Simulation summary

## SnS2, sheet
DFT (PBEsol) results
computed direct gap E_g,dir: 1.812 eV

## Nb₂WSi₃C₆ (P3m1, #156)
vdW-DF3-opt1 results
V/N: 12.0 Å³/atom

## PdNiSn₄ (P4/mmm, #123)
SOGGA results
density of states within about 0.2 eV of the Fermi energy: 0.399 states/eV per atom

## Ba₆MgPbO₂ (Fm3̄m, #225), +2% biaxial strain in the (001) plane, other dimensions held
r²SCAN+rVV10 results
density of states within about 0.2 eV of the Fermi energy: 0.883 states/eV per atom
E_strained − E_unstrained: 6.185 meV atom⁻¹
half-trace of the in-plane stress tensor (compression negative): 1.396 GPa

## ZrCoGe (Pnma, #62), +0.5% biaxial strain in the (001) plane
hybrid DFT (HSE06) results
V/N: 15.3 Å³/atom

## Li7Al (P-1)
PET-MAD-S 1.6 (machine-learned potential) results
V/N: 18.5 Å³/atom

## HfGeO4 (C2/m), on the lattice of TiGeO4
GW (G₀W₀@HSE06) results
computed band gap: 6.52 eV

## Cs2H2Te (C2/c), +2% biaxial strain in the (010) plane, other dimensions held
hybrid DFT (HSE06) results
computed band gap: 3.44 eV